[transition-state theory on r2SCAN+rVV10] pristine Cu(111), MoCl5 adsorbed on a full inhibitor layer of acetylacetone (enol) (bound by Hacac → C5H7O2* + ½ H2; 2.7 per nm²), less one molecule per cell,, 1.48 nm² cell (remark: not checked against measurements; with estimated vibrations): Arrhenius Ea for molecular desorption at 400 °C = 4.23 eV, log10(A_des / s⁻¹) for molecular desorption at 400 °C = 17.7, log10 of the first-order rate constant for molecular desorption in s⁻¹ at 250 °C = -23.0, log10 of the first-order rate constant for molecular desorption in s⁻¹ at 400 °C = -13.9, log10 of the first-order rate constant for molecular desorption in s⁻¹ at 550 °C = -8.2
[optB88-vdW//r2SCAN+rVV10] amorphous SiO₂ surface with an OH density of 4.1 nm⁻², reaction Mo(CO)6 → Mo(CO)5* + CO at a full inhibitor layer of 1,2,4-triazole (bound by triazole + OH* → C2H2N3* + H2O; 3.4 per nm²), less one molecule per cell,, 1.45 nm² cell (remark: not checked against measurements; one patch of a glass that a learned potential made; the slab has a lower form): TS energy relative to separated reactants = 0.82 eV, activation energy from the adsorbed state = 1.68 eV, change in transition-state energy due to the inhibitor (inhibited − uninhibited, most favorable site on each) = 0.68 eV, reaction energy from the separated reactants to the adsorbed products = 0.42 eV, energy of the separated products relative to the separated reactants = 0.84 eV